Calculated properties

Compound & System & Method & Remark & ¹⁷O a_iso [MHz] & Smallest-magnitude principal value of the ¹⁷O hyperfine tensor [MHz] & Principal ¹⁷O hyperfine coupling constant of intermediate magnitude [MHz] & Largest-magnitude principal value of the ¹⁷O hyperfine tensor [MHz] \\
\hline
amorphous InGaZnO4 (cooled at 270 K/ps) & O atom (neighbours Ga at 1.80 Å (which has 3 O), Zn at 1.89 Å (4 O), In at 2.05 Å (6 O); 2.61 Å from the defect) at an O vacancy (charge +1; the missing O was bonded to 2 In and 1 Ga; nearest metals Ga at 1.8 Å, In at 2.0 Å, In at 2.5 Å, Ga at 3.5 Å and In at 3.5 Å) & LAK on r2SCAN geometries & not checked against measurements; a learned potential made the glass; this form is never the stable one in HSE06 & -61.2 & -47.9 & -48.3 & -87.4 \\